DFT results

(100)-oriented TaPd surface (space group P4/nmm, tetragonal), 4.9 Å thick | PBEsol+DMFT | largest paramagnetic-state d-shell local moment at long times 0.027 μB | largest instantaneous d-shell magnetic moment 0.795 μB | quasiparticle mass enhancement factor m*/mb 1.011
TiRuO3 (space group P21/m), Sn substituting for Ti, 1 in 8 | PBEsol+DMFT | largest paramagnetic-state d-shell local moment at long times 0.031 μB | largest instantaneous d-shell magnetic moment 1.170 μB
CrRh7 (space group Fm-3m, cubic) | PBEsol+DMFT | largest paramagnetic-state d-shell local moment at long times 2.531 μB | largest instantaneous d-shell magnetic moment 3.121 μB
Fe8Al5ZnGe2 (space group Amm2), close pair | PBEsol+DMFT | largest paramagnetic-state d-shell local moment at long times 1.089 μB | largest instantaneous d-shell magnetic moment 1.928 μB